Simulation summary

crystal & space group & theory & remark & relative energy vs. P-6c2 ordering [meV/atom] \\
\hline
LaRu3GeSi & P6/mmm & DFT-LDA & doubtful: it includes the strain energy of another functional's geometry & -2.964 \\